V2O5 in Fdd2
functional: r²SCAN+U
ρ: 2.38 g/cm^3
observed: V2O5 (Pmmn): density 3.35 g/cm³ (298 K)

Cs2HgSn in P3121
functional: r2SCAN
ρ: 4.96 g/cm^3
energy relative to the most stable decomposition products: 90 meV atom⁻¹
cohesive energy Ec: 1.53 eV atom⁻¹

InAs in I-42d
functional: PBE
ρ: 6.42 g/cm^3
energy relative to the most stable decomposition products: 249 meV atom⁻¹
cohesive energy Ec: 2.64 eV atom⁻¹
DOS at the Fermi level: 0.41 per eV per atom
observed: InAs (F-43m): density 5.5 g/cm³ (solid at its melting point), cohesive energy 3.13 eV per atom (atomisation enthalpy)

Dy2ZnSb4 in P-4m2
functional: r2SCAN
ρ: 7.96 g/cm^3
DOS at the Fermi level: 0.285 per eV per atom

Mg2RhGa in F-43m
functional: r2SCAN
ρ: 5.86 g/cm^3
cohesive energy Ec: 3.30 eV atom⁻¹
DOS at the Fermi level: 0.39 per eV per atom

Ra3N2(CN2)2 in C2/m
functional: r2SCAN
ρ: 5.68 g/cm^3
energy relative to the most stable decomposition products: 0 meV atom⁻¹
cohesive energy Ec: 5.16 eV atom⁻¹

W2Ni3Os3 in Pm
functional: PBE
ρ: 17.22 g/cm^3
energy relative to the most stable decomposition products: 29 meV atom⁻¹
cohesive energy Ec: 7.09 eV atom⁻¹
DOS at the Fermi level: 0.70 per eV per atom

TiVZnGa in F-43m
functional: r2SCAN
ρ: 6.33 g/cm^3
cohesive energy Ec: 3.41 eV atom⁻¹
DOS at the Fermi level: 0.60 per eV per atom

Rb3LaCl6 in Fm-3m
functional: r2SCAN
ρ: 2.52 g/cm^3
energy relative to the most stable decomposition products: 117 meV atom⁻¹
cohesive energy Ec: 3.78 eV atom⁻¹

Ti3Pd3Si2As in P-62m
functional: r2SCAN
ρ: 7.24 g/cm^3
energy relative to the most stable decomposition products: 55 meV atom⁻¹
cohesive energy Ec: 5.10 eV atom⁻¹
DOS at the Fermi level: 0.44 per eV per atom

hexagonal RbCrCl3
functional: PBE
ρ: 2.97 g/cm^3
energy relative to the most stable decomposition products: 86 meV atom⁻¹
cohesive energy Ec: 3.23 eV atom⁻¹

Ag2La2Ti3O10 in I4/mmm
functional: PBE
ρ: 6.08 g/cm^3
energy relative to the most stable decomposition products: 69 meV atom⁻¹
cohesive energy Ec: 6.21 eV atom⁻¹

ErNi4P2 in P42/mnm
functional: r2SCAN
ρ: 8.78 g/cm^3
energy relative to the most stable decomposition products: -1 meV atom⁻¹
DOS at the Fermi level: 0.69 per eV per atom

MgO2 in R-3m, no spin
functional: r²SCAN+rVV10
ρ: 3.15 g/cm^3
cohesive energy Ec: 4.34 eV atom⁻¹
observed: MgO2 (Pa-3): density 3.3 g/cm³, cohesive energy 303.6 kcal/mol (single crystal, atomization enthalpy at 298.15 K)

ThI2Br2 in I-4
functional: r²SCAN+rVV10
ρ: 6.01 g/cm^3
energy relative to the most stable decomposition products: 26 meV atom⁻¹
cohesive energy Ec: 4.11 eV atom⁻¹

Pd5InP in P4/mmm
functional: r2SCAN
ρ: 10.37 g/cm^3
energy relative to the most stable decomposition products: -69 meV atom⁻¹
cohesive energy Ec: 4.36 eV atom⁻¹
DOS at the Fermi level: 0.15 per eV per atom